Simulation summary

We ran HSE12s on TaCo3(100) in I4/mmm, No. 139 (3.6 Å film) (remark: doubtful) and found that its work function is 4.02 eV.
When the (10-11) surface of Ag2CuAl2 in R-3m (9.9 Å film) is calculated with r2SCAN meta-GGA, the work function is 4.12 eV.
When a (10-10) film of TaPd3 (about 14 Å thick ({10-10} on the underlying hexagonal axes), with Ni for the outermost Pd) is calculated with WC, the work function is 4.68 eV.
We ran N12 on a thin film exposing the (010) face of RbCo3O6 (about 13 Å thick (on the ordered crystal's own axes), with Rh for the outermost Co) and found that its work function is 4.58 eV.
We ran HSE06 hybrid DFT on the (010) surface of Ge3C in Imm2 (11.8 Å film) (remark: doubtful) and found that its work function is 4.68 eV.
We ran DFT-LDA on Ni3Al2(100) in Fdd2, No. 43 (6.3 Å film) (remark: doubtful: the cells may differ in a second way, such as a distortion that only some of them made, so their differences needn't come from the stated change) and found that its work function is 4.89 eV.
When Fe3As(111) in Pm-3m, No. 221 (6.2 Å film) is calculated with DFT-LDA, the work function is 4.88 eV.
When AuCuSn2(10-10) in P-3m1, No. 164 (7.3 Å film) is calculated with HSEsol, the work function is 4.35 eV.